Computed values

Q: What does DFT-r2SCAN give for a 2D sheet of WS$_2$ (two layers, turned 180°, S over S)?
A: The theoretical smallest valence-to-conduction band gap at the same k-point is 1.972 eV.